Simulation summary

compound	symmetry	functional	remark	theoretical least direct gap [eV]
TmCuS$_{2}$	Pnma, No. 62	r2SCANh	4f levels left out	2.71
Tl$_{2}$CaTe$_{2}$	R$\bar{3}$m, No. 166	HSE06 hybrid DFT	-	1.69